DFT results

ordered Hf0.625Zr0.375 (Pmm2) by DFT (r2SCAN) → formation energy 0.01 eV atom⁻¹
Ba6Pt2S (R-3) by DFT (r2SCAN) → formation energy -0.94 eV atom⁻¹
Fr2NaSb (P6_3/mmc) by r²SCAN+rVV10 → formation energy -0.51 eV atom⁻¹
C13H16N4PtS4 (P-1) by r²SCAN+rVV10 → formation energy -0.02 eV atom⁻¹